First-principles data

Calculations on the Cu4 Ni4 Pt1(100) surface in I4/mmm, no. 139 (15.2 Å film) with HSE06 yield a density of states within about 0.2 eV of the Fermi energy of 0.205 states/eV per atom, a spin polarisation near the Fermi level of 3.35 % and a largest atomic spin magnetic moment of 1.011 Bohr magnetons. Calculations on neutral Te on the S site (Te_S) (site 1 of 3) in Ga4 S3 Te1 in P3m1, no. 156 (32-atom cell, from the pure elements) with HSE06+D3(BJ) (remark: doubtful: it includes the strain energy of another functional's geometry) yield a formation enthalpy of 0.83 eV.